Calculated properties

r²SCAN with semicore states predicts that the 36 In atoms in In-Zn-O in the amorphous phase (In:Zn at. ratio 1:1) (defect-free, melt-quenched sample 7) (remark: such values missed their lab check, which had only other elements; a learned potential made the glass) has an all-site mean magnitude of C_Q (e²qQ/h) for ¹¹⁵In of 219 MHz, a mean absolute ¹¹⁵In quadrupolar coupling constant C_Q over the 21 sites coordinated by 5 O atoms of 225 MHz and a mean absolute ¹¹⁵In quadrupolar coupling constant C_Q over the 13 sites coordinated by 6 O atoms of 208 MHz.